Simulation summary

According to r2SCAN0, Mg2Cd4TeSe5 [P1] (remark: doubtful: it includes the strain energy of another functional's geometry) has a ΔE_mix vs. Cc MgCd2Te3 and Cc MgCd2Se3 of 12.5 meV atom⁻¹.